Compound	Space group	System	Functional	Remark	Result
RbTl$_{2}$InBr$_{4}$	P2/m, monoclinic	Hg replacing Tl (HgTl) (site 1 of 2), 1 in 8	SCAN+rVV10	doubtful: it includes the strain energy of another functional's geometry	substitution energy E$_{sub}$ 1.47 eV
(1 0 0)-oriented RbCrI$_{3}$ surface	C2/m, monoclinic	6.8 Å film	HSE12	doubtful: the cell's symmetry or starting geometry may have kept it from a lower structure	valence band maximum below the vacuum level 4.85 eV
TaNb2VN4	P-6m2	-	DFT-LDA	doubtful: the average over energy may be far from the value at the Fermi level itself, and can even change the other way	mean density of states in a window of roughly ±0.4 eV centred on E$_{F}$ 0.192 states/eV per atom
V$_{8}$Sn	-	(101) thin film, about 12 Å thick ({310} on the underlying cubic axes), with Pb for the outermost Sn	r2SCAN meta-GGA	-	mean density of states in a window of roughly ±0.2 eV centred on E$_{F}$ 1.042 states/eV per atom
LaGe (lanthanum monogermanide)	Pnma, orthorhombic	Ga replacing Ge (GaGe), 6.25% Ga	r2SCAN meta-GGA	-	unit-cell parameter a 8.532 Å; lattice parameter b 4.142 Å; c-axis lattice parameter 6.125 Å; average distance from the dopant site to its 2 nearest neighbors 2.643 Å; relative variation of the volume per atom 0.177 %
Ba3Pt4Zn7	P-1	neutral Zn interstitial, 28-atom cell	r2SCAN meta-GGA	-	largest atomic shift in the host crystal 0.432 Å
SrScPd$_{2}$Al	I$\bar{4}$m2, tetragonal	-	DFT (PBEsol)	-	minimum optical phonon frequency ω$_{min}$ at the Γ point (imaginary modes negative) 104.7 1/cm
TiAl$_{2}$	I4/mmm, tetragonal	Hg replacing Al (HgAl), 1 in 18	r2SCAN meta-GGA	-	mean density of states in a window of roughly ±0.4 eV centred on E$_{F}$ 0.577 states/eV per atom
Ca2Ni3GaGe4	P-4m2	neutral Ni-on-Ge antisite (site 2 of 3), 30-atom cell	DFT (PBEsol)	-	mean density of states in a window of roughly ±0.4 eV centred on E$_{F}$ 0.499 states/eV per atom
SrHOCl	P6$_{3}$mc, hexagonal	-	DFT (PBEsol)	-	ΔE$_{f}$ -2.20 eV per atom
Pb$_{5}$CdS$_{3}$Se$_{3}$	Pmm2, orthorhombic	I replacing S (IS) (site 1 of 3), 1 in 6	DFT-LDA	-	substitution energy E$_{sub}$ 0.60 eV
B2NP	Pmn21	(100) surface, 4.3 Å film	HISS	-	valence band maximum below the vacuum level 6.85 eV
SrCaMgPSb	Cc, monoclinic	neutral Ca antisite on the Sr site (CaSr), 30-atom cell	DFT (PBEsol)	-	calculated maximum bandgap in the neighbourhood of the Fermi energy 0.806 eV; calculated electronic gap between occupied and empty levels 0.806 eV
Al$_{7}$N$_{2}$As$_{5}$	Cm, monoclinic	-	DFT-LDA	-	calculated electronic gap between occupied and empty levels 0.000 eV
CaRuZn	C2/m, monoclinic	Zr replacing Ca (ZrCa), 1 in 12	DFT-LDA	doubtful: it includes the strain energy of another functional's geometry	substitution energy E$_{sub}$ -0.12 eV
AsOF	P2$_{1}$, monoclinic	neutral As-site vacancy (VAs), 36-atom cell	DSH	-	calculated electronic gap between occupied and empty levels 3.647 eV; total magnetization of the cell 1 Bohr magnetons; maximum site-projected spin moment 0.353 Bohr magnetons
Ti2NbAl3	P-3m1	(11-20) surface, 6.8 Å film	DFT (PBEsol)	-	work function φ 4.39 eV
TiNi4Au	F-43m	-	r2SCAN meta-GGA	-	unit-cell parameter a 6.644 Å
(1 0 0)-oriented LuB$_{2}$C surface	Pbam, orthorhombic	13.3 Å film	r2SCAN meta-GGA	-	mean density of states in a window of roughly ±0.2 eV centred on E$_{F}$ 0.179 states/eV per atom
Pd$_{2}$AuIn$_{2}$	P4/mbm, tetragonal	-	MACE-MPA-0 (machine-learned potential)	-	stiffness matrix element C11 86.61 GPa; stiffness matrix element C12 135.1 GPa; stiffness matrix element C13 86.01 GPa; stiffness matrix element C33 93.66 GPa; stiffness matrix element C44 41.90 GPa
CaPdGa$_{2}$Ge	I4mm, tetragonal	-	r2SCAN meta-GGA	-	average volume per atom 19.1 Å^3/atom
Pb$_{3}$CdSn$_{2}$S$_{6}$	P$\bar{1}$, triclinic	neutral Cd antisite on the Sn site (CdSn), 36-atom cell, from the pure elements	HSE06 hybrid DFT	doubtful: it includes the strain energy of another functional's geometry	formation energy E$_{f}$ -0.52 eV
ScPt5Zn4	P4/mmm	(101) surface, 11.4 Å film	DFT (PBEsol)	-	mean density of states in a window of roughly ±0.2 eV centred on E$_{F}$ 0.318 states/eV per atom
NaSr$_{2}$InBr$_{6}$	R3, rhombohedral	neutral Br-site vacancy (VBr) (site 1 of 2), 30-atom cell, from the pure elements	DFT (PBEsol)	-	formation energy E$_{f}$ 3.87 eV